Computed values

alpha-alumina, N interstitial ($\mathrm{N_{i}}$), charge -1; DFT (r2SCAN); q$_{Bader}$(O) for one atom 1.5 Å from the defect center: -1.12 e; q$_{Bader}$(Al) for one atom 1.8 Å from the defect center: 2.50 e; mean QTAIM charge q(Al) of 2 atoms 1.9 Å from the centre of the defect: 2.50 e; q$_{Bader}$(O) for one atom 2.4 Å from the defect center: -1.67 e; q$_{Bader}$(Al) for one atom 2.5 Å from the defect center: 2.51 e; q$_{Bader}$(O) for one atom 2.5 Å from the defect center: -1.67 e
α-cristobalite SiO$_{2}$(101) with 4.9 Q³ silanols/nm², O atom (in C4H10AlO4; bonded to O and Al) of the adsorbed product of the step O-AlMe(OiPr)* + O3 → O-Al(OiPr)(OOOMe)* (earlier: AlMe2(OiPr) monomer binds at O-H and loses Me as CH4), coverage 0.61 per nm²; r²SCAN on r²SCAN+rVV10 geometries (remark: the product may have lower forms; less sure, as electrons probably drifted into a level that the hole pulls down); O Bader charge (core-hole state, incl. hole charge): -0.36 e; change in adsorbate Bader electron population from the ground state to the core-hole state (overestimates electron transfer): 0.11
bixbyite indium oxide, N replacing O ($\mathrm{N_{O}}$), charge -1, atom: O with 4 In at 2.14 to 2.30 Å, 2.9 Å from the defect; DFT (r2SCAN); O Bader charge q (ground state): -1.29 e; Δq$_{Bader}$(O) relative to the pristine bulk: 0.00 e
cubic Y2O3 (Ia-3), Si on Y's site, charge -1, on the Y site with 6 O at 2.25 to 2.33 Å, atom: O with 1 Si at 1.70 Å and 3 Y at 2.40 to 2.47 Å, 1.7 Å from the defect; DFT (r2SCAN); O Bader charge q (ground state): -1.59 e; Δq$_{Bader}$(O) relative to the pristine bulk: -0.12 e
bare Ge(100), with buckled dimers (p(2×2)), O atom (in C5MoO5; bonded to C; one of 5 alike) of reacted Mo(CO)6 (split into C5MoO5 (on Ge) and CO (on Ge)), coverage 0.78 per nm²; r²SCAN on r²SCAN+rVV10 geometries (remark: other products may be lower; less sure, as electrons probably drifted into a level that the hole pulls down); O Bader charge (core-hole state, incl. hole charge): -0.72 e; change in adsorbate Bader electron population from the ground state to the core-hole state (overestimates electron transfer): 0.41
monoclinic zirconia (#14), vacancy–C defect pair ($\mathrm{V_{O}}$–$\mathrm{C_{O}}$), charge 0, on the O site with 3 Zr at 2.05 to 2.16 Å and the O site with 4 Zr at 2.15 to 2.27 Å, atom: O with 4 Zr at 2.05 to 2.31 Å, 4.1 Å from the defect; DFT (r2SCAN); O Bader charge q (ground state): -1.33 e; Δq$_{Bader}$(O) relative to the pristine bulk: 0.03 e
wurtzite BeO (P63mc), vacancy of O next to interstitial H, charge -1; DFT (r2SCAN); mean QTAIM charge q(O) of 3 atoms 2.8 Å from the centre of the defect: -1.74 e; mean QTAIM charge q(O) of 2 atoms 3.0 Å from the centre of the defect: -1.73 e; q$_{Bader}$(Be) for one atom 3.0 Å from the defect center: 1.72 e; mean QTAIM charge q(Be) of 2 atoms 3.1 Å from the centre of the defect: 1.72 e; q$_{Bader}$(O) for one atom 4.0 Å from the defect center: -1.72 e
clean (100) surface of MgO, surface O atom (bonded to 4 Mg, and to Si of the adsorbate; 0.5 Å above the adsorbate-free surface's top heavy atom) beside reacted SiMe3Cl (split into C3H9Si (on O) and Cl (on Mg)), coverage 0.71 per nm²; r²SCAN on r²SCAN+rVV10 geometries (remark: other products may be lower); ground-state q$_{Bader}$(O): -1.70 e; O Bader charge (core-hole state, incl. hole charge): -0.99 e